DFT results

Q: What does r2SCAN+U give for the (001) surface of Sr3CaMn2O8 in P4mm?
A: The surface formation energy is 0.7 J/m2.

Task: estimate the r2SCAN result for BaGaBO$_3$F$_2$ in P6$_3$/m.
Answer: modulus of elasticity in shear 43 GPa and elastic modulus (E) 109 GPa